amorphous SiO2 film surface with an areal OH density of 4.1/nm², bis(tert-butylimido)bis(dimethylamido)molybdenum adsorbed on a full inhibitor layer of acetic acid (bound by AcOH + OH* → C2H3O2* + H2O; 3.4 per nm²), less one molecule per cell,, 1.45 nm² supercell, gas pressure 10 Pa | transition-state theory on optB88-vdW//r2SCAN+rVV10 (remark: not checked against measurements; one patch of a glass that a learned potential made; the slab has a lower form; with estimated vibrations) | log10 of the equilibrium fractional coverage by the intact molecule, ignoring reactions (250 °C) -4.2
pristine W(110), methoxo(methyl)bis(methylcyclopentadienyl)hafnium adsorbed on a full inhibitor layer of trimethoxy(propyl)silane (bound by Si(nPr)(OMe)3 → SiC5H13O2* + CH2O* + ½ H2; 2.0 per nm²), less one molecule per cell,, 1.48 nm² supercell, gas pressure 10 Pa | transition-state theory on r2SCAN+rVV10 (remark: not checked against measurements; the reference layer relaxed to a lower form; with estimated vibrations) | log10 of the equilibrium fractional coverage by the intact molecule, ignoring reactions (250 °C) 0.0
amorphous Si3N4, surface groups: 4.3 NH2/nm² + 4.3 NH/nm², methylsilane adsorbed, 1.16 nm² supercell, gas pressure 10 Pa | transition-state theory on rev-vdW-DF2//r2SCAN+rVV10 (remark: not checked against measurements; one patch of a glass that a learned potential made; the slab has a lower form) | log10 of the equilibrium fractional coverage by the intact molecule, ignoring reactions (250 °C) -8.8
pristine Ru(0001), tricarbonyl(1,3-cyclohexadiene)ruthenium adsorbed on a full inhibitor layer of 3-hexyne (bound by hexyne → C6H9* + ½ H2; 3.2 per nm²), less one molecule per cell,, 1.57 nm² supercell, gas pressure 10 Pa | transition-state theory on rev-vdW-DF2//r2SCAN+rVV10 (remark: not checked against measurements; it binds more strongly between the inhibitors; with estimated vibrations) | log10 of the equilibrium fractional coverage by the intact molecule, ignoring reactions (250 °C) -10.3